Calculated properties

potassium nitrite (KNO$_{2}$) (Imm2) | HSE06 | formation energy -0.91 eV/atom; vs experiment: KNO2 (phase not stated): formation enthalpy -88.5 kcal/mol (298 K)
Ba$_{3}$Be$_{2}$As$_{4}$ (barium beryllium arsenide) (C2/m) | PBEsol | formation energy -0.80 eV/atom
manganese nickel nitride (Mn$_{3}$NiN) (P$\bar{4}$m2) | HSE06 | formation energy -0.24 eV/atom
Pb3HgSnTe5 (#160) | PBEsol | formation energy -0.28 eV/atom